Computed values

Janus PtSSe, two-dimensional (2D) nanosheet, layer count 1 | PBE+D3(BJ) (remark: doubtful) | electron affinity: 4.07 eV
rhombohedral ordered InP₀.₅As₀.₅(112̄0) surface (R3m, #160), film 8.6 angstroms in thickness | PBEsol+D3(BJ) | electron affinity: 4.14 eV